The reaction Cl(g) → Cl(surface) on initially bare Al(110), after adsorbing 17.8 Cl per nm² (0.90 nm² cell) was studied in RPBE//r2SCAN+rVV10 (remark: r2SCAN+rVV10 missed its lab check; a rebuilt layer, which a real surface needn't reach), where its average reaction energy from zero to this coverage equals -3.15 eV.

The reaction 1/2 N2(g) → N(surface) on N-covered Cu(110) at a coverage of 11.2 N atoms/nm², starting from the clean surface (surface area of 0.72 nm² per cell) was studied in rev-vdW-DF2//r2SCAN+rVV10 (remark: r2SCAN+rVV10 missed its lab check; a rebuilt layer, which a real surface needn't reach), where its average reaction energy from zero to this coverage equals 0.73 eV and its avg. reaction energy, initial coverage 8.4 nm⁻², final coverage as stated equals 1.14 eV.

The reaction 1/2 F2(g) → F(surface) on F-adsorbed TiN(100) (θ = 8.4 F/nm², initially adsorbate-free surface) (surface area of 0.71 nm² per cell) was studied in r2SCAN+rVV10 (remark: not checked against measurements), where its average reaction energy from zero to this coverage equals -4.39 eV and its avg. reaction energy, initial coverage 5.6 nm⁻², final coverage as stated equals -4.09 eV.

The reaction OH(surface) + HCl(g) → Cl(surface) + H2O(g) on hydroxylated α-Al2O3(0001), with 15.3 bridging OH per nm², after replacing 5.1 OH per nm² by Cl (1.37 nm² cell) was studied in RPBE//r2SCAN+rVV10 (remark: not checked against measurements; a rebuilt layer, which a real surface needn't reach), where its average reaction energy from zero to this coverage equals 0.02 eV and its avg. reaction energy, initial coverage 0.7 nm⁻², final coverage as stated equals -0.03 eV.

The reaction HCl(g) → HCl(surface, split or whole) on (0001)-oriented α-quartz SiO₂ taken from a bare surface of siloxane bridges to a loading of 2.8 adsorbed HCl per nm² (surface area of 1.44 nm² per cell) was studied in rev-vdW-DF2//r2SCAN+rVV10 (remark: not checked against measurements; a rebuilt layer, which a real surface needn't reach), where its average reaction energy from zero to this coverage equals -0.68 eV and its avg. reaction energy, initial coverage 1.4 nm⁻², final coverage as stated equals -0.53 eV.

Within RPBE//r2SCAN+rVV10, the reaction HF(g) → HF(surface, split or whole) on amorphous HfO2 with 6.7 OH per nm², after adsorbing 1.7 HF per nm² (1.20 nm² cell) (remark: not checked against measurements; a rebuilt layer, which a real surface needn't reach; one patch of a glass that a learned potential made) is found to have an average reaction energy from zero to this coverage of -1.23 eV and an avg. reaction energy, initial coverage 0.8 nm⁻², final coverage as stated of -1.30 eV.

The reaction N(surface) + 3 HF(g) → 3 F(surface) + NH3(g) on F-substituted β-Si₃N₄(0001) (6.0 F/nm² and 6.0 NH/nm² before substitution, 2.7 N/nm² removed, 3 F added per N removed) (surface area of 1.50 nm² per cell) was studied in r2SCAN+rVV10 (remark: not checked against measurements; a rebuilt layer, which a real surface needn't reach; this coverage is unstable against its neighbours, or a lower structure was missed), where its average reaction energy from zero to this coverage equals -2.39 eV and its avg. reaction energy, initial coverage 2.0 nm⁻², final coverage as stated equals -1.55 eV.

The reaction H(surface) + HCl(g) → Cl(surface) + H2(g) on Si₀.₅Ge₀.₅(100)(2×1) with one H per dimer atom, after H-to-Cl exchange of 4.9 H/nm² (surface area of 1.23 nm² per cell) was studied in rev-vdW-DF2//r2SCAN+rVV10 (remark: r2SCAN+rVV10 missed its lab check on metals; one random arrangement of the alloy), where its average reaction energy from zero to this coverage equals -0.77 eV and its avg. reaction energy, initial coverage 3.3 nm⁻², final coverage as stated equals -0.62 eV.

The reaction HBr(g) → HBr(surface, split or whole) on previously adsorbate-free (110) face of InP loaded with 4.1 HBr per square nanometer (surface area of 1.47 nm² per cell) was studied in RPA@PBEsol//r2SCAN+rVV10 (remark: r2SCAN+rVV10 missed its lab check on metals), where its average reaction energy from zero to this coverage equals -1.74 eV.

The reaction H(surface) + 1/2 Cl2(g) → Cl(surface) + 1/2 H2(g) on partially Cl-substituted Si(111):H (one H per top Si atom, 5.2 H nm⁻² exchanged for Cl) (surface area of 1.15 nm² per cell) was studied in r2SCAN+rVV10 (remark: this method missed its lab check on metals), where its average reaction energy from zero to this coverage equals -1.80 eV.

The reaction 1/2 O2(g) → O(surface) on O-covered Pt(111) at a coverage of 30.0 O atoms/nm², starting from the clean surface (surface area of 0.80 nm² per cell) was studied in RPBE//r2SCAN+rVV10 (remark: r2SCAN+rVV10 missed its lab check; a rebuilt layer, which a real surface needn't reach; r2SCAN+rVV10's magnetism here may be an artefact), where its average reaction energy from zero to this coverage equals -0.48 eV and its avg. reaction energy, initial coverage 22.5 nm⁻², final coverage as stated equals -0.57 eV.

The reaction 1/2 F2(g) → F(surface) on originally adsorbate-free Ge(100) with buckled dimer rows in p(2×2) order, with 4.7 F nm⁻² added by adsorption (surface area of 1.28 nm² per cell) was studied in HSE06//r2SCAN+rVV10 (remark: r2SCAN+rVV10 missed its lab check on metals), where its average reaction energy from zero to this coverage equals -3.66 eV and its avg. reaction energy, initial coverage 3.1 nm⁻², final coverage as stated equals -3.64 eV.

The reaction OH(surface) + 1/2 F2(g) → F(surface) + 1/2 O2(g) + 1/2 H2(g) on AlN(10-10), with one OH on each top Al and one H on each top N, after replacing 1.1 OH per nm² by F (surface area of 0.93 nm² per cell) was studied in RPBE//r2SCAN+rVV10 (remark: not checked against measurements; the starting surface has a lower form), where its average reaction energy from zero to this coverage equals -0.85 eV.

Within HSE06//r2SCAN+rVV10, the reaction O(surface) + 2 HBr(g) → 2 Br(surface) + H2O(g) on initially bare (110) surface of rutile TiO₂ after exchanging 1.7 oxygen atoms per square nanometer for 2 bromine atoms apiece (surface area of 1.15 nm² per cell) (remark: not checked against measurements; a rebuilt layer, which a real surface needn't reach; sensitive to the slab's thickness) is found to have an average reaction energy from zero to this coverage of -0.86 eV and an avg. reaction energy, initial coverage 0.9 nm⁻², final coverage as stated of -0.75 eV.

Within RPBE//r2SCAN+rVV10, the reaction HCl(g) → HCl(surface, split or whole) on surface obtained by adsorbing 0.5 HCl per nm² on the bare (111) face of bixbyite-structured Y₂O₃ (surface area of 1.94 nm² per cell) (remark: not checked against measurements) is found to have an average reaction energy from zero to this coverage of -2.70 eV.

Within r2SCAN+rVV10, the reaction O(g) → O(surface) on 4H-SiC(0001), with one H on each top Si atom, after adsorbing 2.0 O per nm² (0.98 nm² cell) (remark: this method missed its lab check on metals; a rebuilt layer, which a real surface needn't reach; on the hexagonally stacked one of this polytype's two terraces) is found to have an average reaction energy from zero to this coverage of -6.38 eV.